Simulation summary

compound & space group & system & functional & remark & result \\
\hline
amorphous InGaO_x (In/Ga = 2/1) & - & O atom (neighbours In at 2.16 Å (which has 5 O), In at 2.21 Å (6 O), In at 2.22 Å (6 O), In at 2.31 Å (5 O)), melt-quench model no. 3, without defects & HSE06 ΔSCF on r2SCAN geometries & not checked against measurements; a learned potential made the glass & O 1s core-level binding energy shift relative to the O average in the defect-free film -0.06 eV \\
Nb & Im-3m & dissolved Be & RPBE on r2SCAN geometries & the same calculation in r2SCAN missed its lab check & equilibrium activation energy for diffusion by the interstitial mechanism, relative to its most stable site 1.65 eV \\
bare W(110) & - & one impact of a neutral 25 eV Xe atom, incident along the normal, on a line that passes 0.87 Å from W at the top and 0.84 Å from W 2.1 Å below the top, slab at 0 K, depths below the host's highest atom, negative above it & r2SCAN molecular dynamics & one trajectory, not a mean & total kinetic energy of the slab atoms after 273.8 fs 7.99 eV; total kinetic energy of the slab atoms after 399.8 fs 4.02 eV \\
amorphous InZnO_x (In/Zn = 1/1) & - & Zn atom (bonded to 5 O and 1 H; to 4 O without the defect; 1.99 Å from the defect) at interstitial H (charge -1; as H on metal; nearest metals In at 1.9 Å, Zn at 2.0 Å, In at 2.2 Å, In at 3.0 Å and In at 3.4 Å) & r2SCAN meta-GGA & such values missed their lab check; a learned potential made the glass; usually not the lowest form at this charge; includes a lasting rearrangement of the glass & nuclear quadrupole coupling constant C_Q of ⁶⁷Zn -19.5 MHz; ηQ 0.38 \\
amorphous InZnO_x (In/Zn = 1/3) & - & O atom (bonded to 1 In and 3 Zn at 1.92 to 2.20 Å), melt-quench model no. 6, without defects & LAK on r2SCAN geometries & such values missed their lab check; a learned potential made the glass & ¹⁷O quadrupole coupling C_Q (eQV_zz/h) 2.70 MHz \\
M-phase (P21/c) ZrO2 (-111) film with 6 layers of metal ions and vacuum on both sides & - & unpassivated slab, 1 Hf in place of Zr per 44 Å² in-plane cell, dopants in the second cation plane from the surface & r2SCAN+rVV10 & not checked against measurements; the k-mesh can miss a band edge & dopant-side surface ionization potential 6.86 eV; ionisation potential of the surface furthest from the dopants 6.84 eV; electron affinity χ on the dopant side 2.96 eV; electron affinity of the far surface 2.94 eV; calculated energy gap (counting any surface states) 3.90 eV \\
amorphous HfO2 on monolayer WS2 & - & O vacancy (charge +2; 4.2 Å into the amorphous HfO2 from the interface; nearest its centre are O at 1.8 Å, Hf at 2.3 Å and O at 2.4 Å) in a stack & PBEsol on HSE06+D3(BJ) geometries & atoms' shifts narrowly missed their lab check; one small model of the interface & defect-induced initial-state O 1s core-level shift for one atom 1.8 Å from the defect center 1.03 eV; defect-induced initial-state Hf 4f core-level shift for one atom 2.3 Å from the defect center 0.49 eV; initial-state O 1s core-level shift (CLS) in binding energy due to the defect for a single atom at 2.4 Å from its centre (lower in value of 2 inequivalent sites there) 0.52 eV; initial-state ΔBE(O 1s) due to the defect (single atom, higher ΔBE of 2 site types 2.4 Å from defect center) 0.82 eV; defect-induced initial-state Hf 4f core-level shift for one atom 2.4 Å from the defect center 0.53 eV; defect-induced initial-state Hf 4f core-level shift for one atom 2.5 Å from the defect center 0.73 eV \\
α-Al2O3 & R-3c & (C_{O}–Ca_{Al}) defect complex, lowest-energy configuration for each charge state & r2SCAN meta-GGA & the pair may not be bound; the supercell may bias an open shell's anisotropy; not checked against measurements & lowest principal value of the force dipole tensor at defect charge q = -2, Fermi level at the top of the valence band (positive when it dilates the crystal) 15.5 eV; intermediate principal value of the force dipole tensor (elastic dipole, positive for dilation of the crystal) in the -2 charge state, EF at the valence band top 40.4 eV; largest principal value of the elastic dipole tensor in charge state -2 with the Fermi level at the VBM (positive for lattice expansion) 43.3 eV \\
RhCl(CO)2 adsorbed on Rh(211) already carrying 5.6 Al adatoms per square nanometre & - & lateral cell area: 1.07 nm² & rev-vdW-DF2 & a ligand is bound by another atom than usual; an adsorbed state may be short-lived; it may split as it lands & total net Bader charge summed over the adsorbate atoms -1.66 e; work-function difference between the surface with and without the adsorbate 0.53 eV; ω_max of the adsorbate (harmonic) 1986 cm-1 \\
amorphous In-Zn oxide (In:Zn = 1:2) & - & 11 O atoms (those within 4 Å of the defect) at an O vacancy (charge 0; the missing O was bonded to 2 In and 2 Zn; nearest metals Zn at 1.5 Å, Zn at 1.6 Å, In at 2.3 Å, In at 2.6 Å and Zn at 2.9 Å) & r2SCAN meta-GGA & not checked against measurements; a learned potential made the glass & average initial-state O 1s core-level binding energy shift relative to the same atoms in the defect-free structure 0.04 eV \\
amorphous GaZnO_x (Ga/Zn = 2/1) & - & O atom (bonded to 2 Ga and 1 Zn; 2.41 Å from the defect) at interstitial H (charge +1; as a hydroxyl; nearest metals Ga at 2.3 Å, Ga at 2.5 Å, Ga at 2.5 Å, Ga at 2.7 Å and Zn at 2.8 Å) & r2SCAN meta-GGA & not checked against measurements; a learned potential made the glass; includes a lasting rearrangement of the glass; without the cell's charged background, about 0.2 eV higher per unit of positive charge; with the core hole its sign may differ & O 1s binding energy shift in the initial-state approximation, relative to the O mean in the pristine film 0.22 eV; initial-state ΔBE(O 1s) vs. the same atom without the defect 0.55 eV \\
rhenium-doped 2H-WSe2 (P63/mmc) at a doping level of 3.2×10²⁰ atoms/cm³ (2% W-site substitution) & - & bulk, neutral dopants in a periodic supercell, pristine r2SCAN+rVV10 lattice constants, C2v site symmetry, SOC neglected & r2SCAN on r2SCAN+rVV10 geometries & not checked against measurements; another form is close in energy, and other methods may prefer it & energy of the conduction valley at 0.25 along K→H above the CBM, undoped host 0.255 eV; change in the conduction valley energy at 0.25 of the K→H path relative to the band edge due to doping -0.025 eV; undoped-host depth of the valence-band extremum at K below the valence-band edge 0.225 eV; Δ(E_VBM − E_K) of the valence valley at K on doping -0.008 eV \\
Re diffusion along the Σ5(310)[001] symmetric tilt GB in bcc Mo & - & - & RPBE & the same calculation in r2SCAN missed its lab check & Re interstitial/interstitialcy migration energy, [001] direction 0.68 eV; Re interstitial/interstitialcy migration energy, [1-30] direction 0.77 eV \\
V_O point defect at the 180° DW on (100) in o-HfO2 (Pca2_1) & - & DW type: tetragonal pattern conserved with no polar-layer offset, charge: +1, defect position in nonpolar parent cell: (0.25, 0.75, 0.25), site: 3-fold O, DW area per defect: 51 Å² & r2SCAN on r2SCAN+rVV10 geometries & not checked against measurements; uncorrected for its images' field, which can attract the wall & absolute difference in defect energy between the two domains 0.005 eV \\
aqueous cleavage of the Ge-Ge bond of Ge(OH)3-GeH3 (a cluster model of germanium) by F⁻ with NH4⁺ & - & with 3 extra water molecules treated explicitly, 1 mol L⁻¹ preassembled etchant, via an associative pathway & ωB97M-V/SMD//B3LYP-D4 & this method missed its lab check; ωB97M-V's barriers for Ge and SiGe are far above those from measured etch rates & ΔG‡ at 25 °C (maximum rise in G from the reactants or any prior minimum) 133.6 kJ/mol; log10 of the Eyring rate constant per bond (s⁻¹) at 25 °C and 1 M preassociated etchant -10.6 \\
gaseous GaCl2(NH2) & - & name: amidodichlorogallium & G0W0@ωB97X-D3(BJ)//ωB97X-D3(BJ) & not checked against measurements & binding energy of occupied level 2 counted down from the HOMO, degenerate levels counted once 11.9 eV; binding energy of occupied level 3 counted down from the HOMO, degenerate levels counted once 12.1 eV; binding energy of occupied level 4 counted down from the HOMO, degenerate levels counted once 12.5 eV; binding energy of occupied level 5 counted down from the HOMO, degenerate levels counted once 13.2 eV; binding energy of occupied level 6 counted down from the HOMO, degenerate levels counted once 13.9 eV; binding energy of occupied level 7 counted down from the HOMO, degenerate levels counted once 16.4 eV \\